Calculated properties

- a-InGaZnO4 cooled at a rate of 3 × 10¹² K/s, O atom (bonded to 1 In, 1 Ga and 2 Zn at 1.82 to 2.38 Å), defect-free, quenched sample 3: r²SCAN with semicore states (remark: such values missed their lab check; a learned potential made the glass) quadrupole coupling C_Q of ¹⁷O -3.45 MHz